ZnPtRhHf (space group I-4m2), Au_Pt center, site fraction 1/8 | r2SCAN+rVV10 | substitution energy: 1.29 eV
Mg2SiO4 (space group Fd-3m), Cd substituting for Mg, 1 in 16 | HSE (remark: doubtful: two programs disagree under PBEsol) | substitution energy: 4.43 eV
EuMg2Sb2 (space group P-3m1), La substituting for Eu, 1 in 6 | GGA-PBEsol | substitution energy: 0.21 eV
PdHf2Ge2 (space group P4/mbm), Al_Ge center, site fraction 1/12 | HSE | substitution energy: 0.16 eV
CuGe2As3 (space group Cc), Si substituting for Ge (site 1 of 2), 1 in 12 | vdW-DF-cx (remark: doubtful: it includes the strain energy of another functional's geometry) | substitution energy: -0.03 eV
PbZrSr2O6 (space group P2_1/c), Bi_Zr center, site fraction 1/4 | HSE (remark: doubtful: the cell isn't fully relaxed) | substitution energy: 8.72 eV
La2Ir3CuAl4 (space group C222), Ga substituting for Al (site 2 of 3), 1 in 12 | PET-OMAD-S (machine-learned potential) | substitution energy: 0.24 eV
Ni2Ge (space group P6_3/mmc), Sb_Ge center, site fraction 1/12 | r²SCAN | substitution energy: 0.81 eV
Ta2Si (space group I4/mcm), Bi substituting for Si, 1 in 8 | PET-MAD-S 1.6 (machine-learned potential) | substitution energy: 4.86 eV
WNb5C2N4 (space group P3m1), B_N center (site 4 of 4), site fraction 1/16 | r2SCAN+SOC | substitution energy: 3.61 eV
L12 Rh3Zr, Na_Zr center, site fraction 1/8 | r²SCAN (remark: doubtful) | substitution energy: 4.42 eV
ScGa3Al3N7 (space group Cm), S substituting for N (site 3 of 7), 1 in 21 | r2SCAN+D3(BJ) (remark: doubtful: it includes the strain energy of another functional's geometry) | substitution energy: 2.39 eV
Sn2Ag5Au5 (space group C2/m), In_Sn center, site fraction 1/6 | AM05 (remark: doubtful: it includes the strain energy of another functional's geometry) | substitution energy: -0.23 eV
B2 PdAl (space group Pm-3m), Mo substituting for Pd, 1 in 16 | PET-OMAD-S (machine-learned potential) | substitution energy: 1.68 eV
Ir3Mo (space group P6_3/mmc), Mn_Ir center, site fraction 1/18 | GGA-PBEsol | substitution energy: 0.01 eV
MgHgSeTe (space group R3m), In_Hg center, site fraction 1/7 | WC (remark: doubtful: it includes the strain energy of another functional's geometry) | substitution energy: -0.32 eV
SrLuCuSe3 (space group Cmcm), P substituting for Se (5-fold site), 1 in 18 | HSE (remark: doubtful: the run may have ended in a false, metastable or unconverged electronic or spin state) | substitution energy: 2.72 eV
CdCu2SiS4 (space group Pmn2_1), Ca_Cu center, site fraction 1/8 | PET-OMat-S (machine-learned potential) | substitution energy: -1.99 eV
Ti3LaBa2O9 (space group P2/m), Nb_Ti center (site 2 of 2), site fraction 1/6 | GGA-PBEsol | substitution energy: 1.61 eV
SnAu4Ca3 (space group R-3m), Pt_Au center (14-fold site), site fraction 1/16 | GGA-PBEsol | substitution energy: -0.02 eV
NiRh3La2 (space group R-3m), Ag_Rh center, site fraction 1/12 | HSE | substitution energy: 1.26 eV
Sn3Ge5 (space group Cm), Al_Sn center (site 3 of 3), site fraction 1/12 | LAK (remark: doubtful: it includes the strain energy of another functional's geometry) | substitution energy: 0.09 eV
Ru2Sr2As2N (space group C2/m), Ge_As center, site fraction 1/8 | GGA-PBEsol | substitution energy: 0.41 eV
MnGdSi (space group P4/nmm), As_Si center, site fraction 1/8 | MACE-MPA-0 (machine-learned potential) | substitution energy: -0.46 eV
Ga4HgAs4Se (space group R3m), Br_Se center, site fraction 1/4 | GGA-PBEsol (remark: doubtful) | substitution energy: 0.11 eV
Cu4MgCa2 (space group I4/mcm), Cd_Mg center, site fraction 1/4 | r²SCAN | substitution energy: 0.10 eV
Sn4SiGe5 (space group Cm), Bi_Sn center (site 2 of 4), site fraction 1/12 | GGA-PBEsol | substitution energy: 0.84 eV
Cu2Au13 (space group P-1), Zn_Au center (site 6 of 7), site fraction 1/26 | PET-MAD-S 1.6 (machine-learned potential) | substitution energy: -0.47 eV
SrCaSn2Te4 (space group P2/m), Ga substituting for Sn (site 1 of 2), 1 in 8 | HSE (remark: doubtful: it includes the strain energy of another functional's geometry) | substitution energy: 0.80 eV
Nb7BaO9 (space group P4/mmm), Na_Nb center (site 1 of 3), site fraction 1/14 | HSE | substitution energy: 1.31 eV
Ga3SeS2, Pb_Ga center (site 4 of 6) in a sheet, site fraction 1/18 | PET-OMat-S (machine-learned potential) | substitution energy: 1.52 eV
Al2RhTa (space group P4/mmm), Hf_Ta center, site fraction 1/8 | vdW-DF2 (remark: doubtful: it includes the strain energy of another functional's geometry) | substitution energy: -0.38 eV